DFT results

orthorhombic VRh2Ag (No. 40)
functional: GGA-PBEsol
elastic Debye temperature: 386.7 K

rhombohedral SbGaN2 (No. 160)
functional: GGA-PBEsol
volume: 14 Å³ per atom

α-quartz SiO2 (P3221)
functional: r²SCAN
computed band gap: 6.6 eV
measured: band gap 9.0 eV (quartz, approximate)

hexagonal calcium zinc oxysulfide (No. 186), +1.5% strain along [11-20], no Poisson relaxation
functional: MACE-MPA-0 (machine-learned potential)
energy relative to the unstrained cell: 1.497 meV/atom
uniaxial stress, positive in tension: 1.773 GPa

Ta2Pd (I4/mmm)
functional: PET-OMat-S (machine-learned potential)
volume: 17 Å³ per atom

SnSi3 (Imm2)
functional: M08-HX
computed band gap: 2.6 eV

monoclinic ScClBr2 (No. 12)
functional: r2SCAN+D3(BJ)
remark: doubtful
mean electron mass: 1.64 electron masses

hexagonal ScInO3 (No. 194)
functional: MACE-MPA-0 (machine-learned potential)
lowest optical phonon at the zone centre (negative if imaginary): -135.3 cm⁻¹

tetragonal Al4NSb3 (No. 121)
functional: MACE-MPA-0 (machine-learned potential)
volume: 23 Å³ per atom

AgSn2 (R-3m)
functional: LDA
volume: 24 Å³ per atom

rhombohedral Al2B3N5 (No. 160), pressurized to 10 GPa
functional: evGW0@PBEsol
computed band gap: 4.1 eV

tetragonal Ti8Hg (No. 139)
functional: PET-MAD-S 1.6 (machine-learned potential)
volume: 17 Å³ per atom

orthorhombic RhAsTe (No. 31)
functional: r2SCAN-L
energy of formation: -0.5 eV per atom

monoclinic Sr2Hf3S8 (No. 12), pressurized to 6 GPa
functional: GGA-PBEsol
volume: 23 Å³ per atom

orthorhombic Y2ScInN4 (No. 65), pressurized to 8 GPa
functional: r²SCAN
longest distance from Y to its first shell of neighbours: 2.347 Å
change in volume: -4.042 %

monoclinic KMgCuSe2 (No. 13)
functional: HSE06
computed band gap: 3.3 eV

magnesia, +3% shear, axes [001] and [110]
functional: LDA
lowest optical phonon at the zone centre (negative if imaginary): 412.5 cm⁻¹
mean electronic relative permittivity: 3.100
long-wavelength refractive index (mean over directions): 1.761
measured: unstrained MgO (Fm-3m): electronic permittivity 2.945, refractive index 1.74 (mean index)

hexagonal Hf4AlC2Se (No. 187)
functional: GGA-PBEsol
lowest optical phonon at the zone centre (negative if imaginary): 65.09 cm⁻¹
resistivity from phonons at 300 K (in the basal plane): 13.35 μΩ cm
resistivity from phonons at 300 K (along c): 32.01 μΩ cm
electron-phonon coupling constant λ: 0.145
electrons' mean free path at 300 K: 19.35 nm

Ba2TiSnO6 (Fm-3m)
functional: N12
highest zone-centre vibration of the computed cell: 757.9 cm⁻¹

tetragonal NaAgPo (No. 129)
functional: PBEsol+D3(BJ)-ATM+SOC
bulk modulus: 34 GPa

Cd3TeS2 (C2)
functional: PET-OMat-S (machine-learned potential)
volume: 26 Å³ per atom

orthorhombic Eu4AgAs (No. 65)
functional: HSE06+D3(BJ)
remark: doubtful
density of states within about 0.2 eV of the Fermi level: 0.468 states/eV per atom

NaBa2AgBr6 (R3)
functional: PET-OMat-S (machine-learned potential)
elastic constant C44: 5.06 GPa
highest zone-centre vibration of the computed cell: 137.3 cm⁻¹
Poisson's ratio (Hill average): 0.390
longitudinal speed of sound in a polycrystal: 2.307 km/s
transverse speed of sound in a polycrystal: 0.980 km/s
elastic Debye temperature: 99.36 K

tetragonal Li2Na2STe (No. 99)
functional: r²SCAN
density: 2.659 g/cm³
mean distance to the nearest neighbour: 2.596 Å
lattice constant a: 4.352 Å
lattice constant c: 7.238 Å
mean distance from the Li site to its first shell of neighbours: 3.327 Å

Mg2CdZnTe4 (P3m1)
functional: GGA-PBEsol
hole mass (harmonic mean over directions): 0.301 m_e
shear modulus (Hill average): 13.42 GPa
Young's modulus (Hill average): 36.19 GPa
elastic constant C11: 58.34 GPa
elastic constant C12: 31.64 GPa

tetragonal Sr2Ir2GaSi (No. 99)
functional: GGA-PBEsol
volume: 22 Å³ per atom

orthorhombic YNi3Al2 (No. 65)
functional: HSE06
remark: doubtful: it includes the strain energy of another functional's geometry
energy of formation: -0.6 eV per atom

TiNi2In (Fm-3m)
functional: r²SCAN
lowest optical phonon at the zone centre (negative if imaginary): 119.9 cm⁻¹

tetragonal CuAgAl2Te4 (No. 82)
functional: GGA-PBEsol
volume: 28 Å³ per atom

MgLaAg2Zn2 (P-3m1)
functional: HSE06
lowest optical phonon at the zone centre (negative if imaginary): 61.29 cm⁻¹

hexagonal LaIrPt (No. 187), lattice fixed to that of LaIrNi
functional: GGA-PBEsol
resistivity times mean free path, ρλ (in the basal plane): 35.31 10⁻¹⁶ Ω m²
resistivity times mean free path, ρλ (along c): 54.62 10⁻¹⁶ Ω m²

rhombohedral MgCd2Hg2Te5 (No. 160), ε_biax = +2% in the (0001) plane
functional: MVS
computed band gap: 1.5 eV